Compound; System; Functional; Remark; Result
3-layer stack of MoSi2N4 in AbBcBbA BaAcAaB AbBcBbA stacking; sites lettered from the bottom, anions in capitals; DFT (LDA); not checked against measurements; "valence band maximum with respect to the top-surface vacuum level -5.476 eV; CB edge position vs. top vacuum level -3.813 eV"
6-layer stack of H-MoTe2 in AbA BcB AbA BcB AbA BcB stacking; sites lettered from the bottom, anions in capitals; DFT (LDA); not checked against measurements; "valence band maximum with respect to the top-surface vacuum level -5.031 eV; CB edge position vs. top vacuum level -4.268 eV"
an antiparallel bilayer of CdBr2 on InSe in AbbA BaC stacking; sites lettered from the bottom, anions in capitals, strained to a common lattice; rev-vdW-DF2 with spin-orbit coupling; not checked against measurements; "valence band edge Ev relative to the upper vacuum level (at fractional position 0.26 along the line from Γ to K) -6.067 eV; wavefunction weight on layer 1 from the bottom at the valence band edge Ev 94 %; wavefunction weight on layer 2 from the bottom at the valence band edge Ev 6 %; EC(Γ) − E_vac,top -4.662 eV; layer 1 contribution to the CBM (layers counted from the bottom) 74 %; layer 2 contribution to the CBM (layers counted from the bottom) 26 %"
5-layer stack of MoS2 in AbA CaC BcB CaC AcA stacking; sites lettered from the bottom, anions in capitals; r2SCAN+rVV10; not checked against measurements; "valence band maximum at the Γ point with respect to the top-surface vacuum level -5.531 eV; wavefunction weight on layer 1 from the bottom at the valence band edge Ev 10 %; wavefunction weight on layer 2 from the bottom at the valence band edge Ev 32 %; wavefunction weight on layer 3 from the bottom at the valence band edge Ev 32 %; wavefunction weight on layer 4 from the bottom at the valence band edge Ev 21 %; wavefunction weight on layer 5 from the bottom at the valence band edge Ev 4 %"
a bilayer of GaSe-type In2SSe (S-In-In-Se from the bottom) on InSe in AbbA CaaC stacking; sites lettered from the bottom, anions in capitals, strained to a common lattice; optB86b-vdW; not checked against measurements; "valence band maximum with respect to the top-surface vacuum level -5.808 eV; CB edge position vs. top vacuum level -4.732 eV"
van der Waals stack of 5 WS₂ sheets in the order AbA, BaB, AcA, CbC, BcB; sites lettered from the bottom, anions in capitals; optB86b-vdW; not checked against measurements; "valence band maximum with respect to the top-surface vacuum level -5.375 eV; CB edge position vs. top vacuum level -4.300 eV"
3-layer stack of GaS in AbbA CaaC AccA stacking; sites lettered from the bottom, anions in capitals; optB86b-vdW; not checked against measurements; "valence band maximum with respect to the top-surface vacuum level -5.971 eV; CB edge position vs. top vacuum level -4.072 eV"
parallel heterobilayer of ZrSe₂ on GaSe with AbbA CaB stacking; sites lettered from the bottom, anions in capitals, strained to a common lattice; optB86b-vdW; not checked against measurements; "valence band maximum with respect to the top-surface vacuum level -5.716 eV; CB edge position vs. top vacuum level -5.312 eV"
bilayer PtSe₂ stacked AbC AcB with one layer rotated in plane by 180°; at -4% biaxial strain, sites lettered from the bottom, anions in capitals; DFT (LDA); not checked against measurements; "valence band maximum with respect to the top-surface vacuum level -5.149 eV; CB edge position vs. top vacuum level -4.703 eV"
AbC AbC-stacked parallel SnSe₂-on-HfSe₂ heterobilayer; sites lettered from the bottom, anions in capitals, strained to a common lattice; optB86b-vdW; not checked against measurements; "valence band maximum with respect to the top-surface vacuum level -5.814 eV; CB edge position vs. top vacuum level -5.373 eV"
bilayer of α-In2Se3-type In2S3 (fourfold side up) on α-In2Se3-type In2S3 (fourfold side down) in AbBcA CaBbC stacking; sites lettered from the bottom, anions in capitals; rev-vdW-DF2 with spin-orbit coupling; not checked against measurements; "valence band edge Ev relative to the upper vacuum level (at fractional position 0.37 along the line from Γ to K) -5.667 eV; wavefunction weight on layer 1 from the bottom at the valence band edge Ev 50 %; wavefunction weight on layer 2 from the bottom at the valence band edge Ev 50 %; EC(Γ) − E_vac,top -4.751 eV; layer 1 contribution to the CBM (layers counted from the bottom) 50 %; layer 2 contribution to the CBM (layers counted from the bottom) 50 %"
α-In₂Se₃-type Ga₂Se₃ monolayer; relaxed from a polar start, fourfold metal below and sixfold above; PBEsol with spin-orbit coupling; not checked against measurements; "VBM energy at 0.28 of the Γ→M path referenced to the vacuum level above -6.002 eV; EC(Γ) − E_vac,top -4.995 eV"